First-principles data

Q: What does r2SCAN + T-matrix and Boltzmann transport give for Nb_Si in 4H-silicon carbide (4H, site Si_k, charge 0, 2S = 1, n_def = 1 × 10²⁰ cm⁻³, directional avg.) (remark: this method missed its lab check; leaves out scattering by the defect's spin or reorientation; rough, as its electronic state depends on the k-points; the force constants are rough)?
A: The κ_lat at 300 K with the defects modeled as pure mass disorder is 195 W/m-K and the κ_lat at 300 K with the defect modeled as a pure force-constant perturbation is 210 W/m-K.